1. Cd₃Be₅Te₈ (space group R3m, #160): HSE06 hybrid DFT computed band-gap energy 2.0 eV
2. Fe₂RuAl₃ (space group P4/mmm, #123): HLE17 computed band-gap energy 0.0 eV
3. Cs₂PbF₂I₄ (space group I4/mmm, #139): SCAN+rVV10 computed band-gap energy 0.7 eV
4. CoNiCu6 (space group P4/mmm), on the lattice of NiPtCu6: r2SCAN meta-GGA computed band-gap energy 0.0 eV
5. K₃AsP₂ (space group C2/c, #15): DD-r²SCANH computed band-gap energy 1.5 eV
6. VHf₃S₄Te₄ (space group P3m1, #156), +3.6% shear, axes [11-20] and [0001]: r2SCAN meta-GGA computed band-gap energy 0.0 eV
7. RbK₂P (space group Pm-3m, #221): HSE06 hybrid DFT computed band-gap energy 0.0 eV
8. Mn₂CuGa (space group P4/mmm, #123): TM computed band-gap energy 0.0 eV